Task: estimate the RPBE result for the orthorhombic La4Co2Sn5(001) surface (Amm2, No. 38).
Answer: adsorption energy of H by RPBE -0.15 eV, adsorption energy of OH by RPBE -1.15 eV and adsorption energy of H less that of OH by RPBE 1.00 eV

Task: estimate the r²SCAN result for the (10-11) surface of Ba4Ir2O9 (P-62m).
Answer: surface energy 0.70 J/m²

Task: estimate the r²SCAN result for tetragonal FePt2Cu (I4/mmm, No. 139).
Answer: volume 13.7 Å³ per atom

Q: What does r²SCAN give for orthorhombic Mn2Ir (Cmcm, No. 63)?
A: The formation energy is -0.41 eV per atom.

Q: What does r²SCAN give for Ti2MoIn (P4/mmm)?
A: The elongation of the equilibrium shape is 1, the flatness of the equilibrium shape is 1.2, the share of the equilibrium shape on its main form of face is 23 %, the mean surface energy of the equilibrium shape is 2.01 J/m², the formation energy of a 5 nm particle is -0.016 eV per atom and the sphericity of the equilibrium shape is 0.95.

Task: estimate the r²SCAN result for tetragonal Bi15GaV16O64 (I-4m2, No. 119).
Answer: volume 14.1 Å³ per atom

Task: estimate the r²SCAN result for monoclinic SrCaLaBiO6 (Pc, No. 7) (remark: without LO-TO splitting).
Answer: highest zone-center phonon 608 cm⁻¹

Q: What does r²SCAN give for tetragonal HfTi2P (P4_2/n, No. 86)?
A: The density is 7.62 g/cm³, the energy above competing phases is 70 meV/atom, the cohesive energy is 5.65 eV/atom and the states at Fermi level is 0.60 per eV per atom.

Task: estimate the r²SCAN result for Hf3Co2Au3 (P4/mmm).
Answer: magnetic moment 0.27 μB per atom

Q: What does r²SCAN give for Ni (Fm-3m)?
A: The root-mean-square Fermi velocity is 4.61 10⁵ m/s, the plasma frequency along a is 7.81 eV, the plasma frequency along b is 7.81 eV and the plasma frequency along c is 7.81 eV.

Task: estimate the r²SCAN result for SrRh3Ga2 (P6/mmm).
Answer: bulk modulus 134 GPa

Task: estimate the r2SCAN+rVV10 result for orthorhombic Sc4Bi3Te (Cmmm, No. 65).
Answer: bulk modulus 67 GPa

Task: estimate the GGA-PBEsol result for orthorhombic Hf2CuSi4 (Cmcm, No. 63).
Answer: bulk modulus 144 GPa

Task: estimate the r2SCAN+U result for triclinic Ca3Co16VO32 (P1, No. 1).
Answer: formation energy -1.40 eV per atom

Q: What does r²SCAN give for the tetragonal Ti8FeCu3(106) surface (P4/mmm, No. 123) (spin polarization neglected)?
A: The work function is 4.22 eV.

Task: estimate the r²SCAN result for ScMnPt6 (Fm-3m).
Answer: largest atomic moment 4.17 μB, magnetisation 0.00 T, size of the spin polarisation at Fermi level 0.00 % and lead of parallel spins over the best other order -18 meV per magnetic atom